Calculations on AsSeCl (#14) with HSE yield a calculated direct band gap of 2.46 eV.

With HSE, we obtain for Nd2Ti2O7 (I4/mmm) (remark: 4f levels left out) a calculated direct band gap of 3.99 eV.

With HSE, we obtain for Na2MgTiS4 (I-4) a calculated direct band gap of 3.65 eV.

With HSE, we obtain for LiLa2VO6 (P21/c) a calculated direct band gap of 3.29 eV.

With HSE, we obtain for LuCuSeS (P3m1) a calculated direct band gap of 2.77 eV.

With HSE, we obtain for AcScO3 (#167) a calculated direct band gap of 5.74 eV.

Calculations on Li2BaCaBi2 (#164) with HSE yield a calculated direct band gap of 1.18 eV.

Calculations on GaSe (#12) with r2SCAN+D4 yield a calculated direct band gap of 2.15 eV. As measured, GaSe (mixed γ-ε) has a smallest direct gap of 2.13 eV (single crystal, 1.5 K, at zone centre, mixed γ-ε stacking, exciton series fit).

With HSE, we obtain for CsPbBiS3 (#11) a calculated direct band gap of 1.81 eV and a calculated energy gap including spin-orbit interaction of 1.11 eV.

Calculations on KTbCr2O8 (#19) with HSE (remark: 4f levels left out) yield a calculated direct band gap of 4.13 eV.

With HSE, we obtain for Li2CoO3 (#12) a calculated direct band gap of 2.88 eV and a density of 4.23 g/cm^3.

Calculations on CsNb(PO4)2 (C2/m) with HSE yield a calculated direct band gap of 4.35 eV.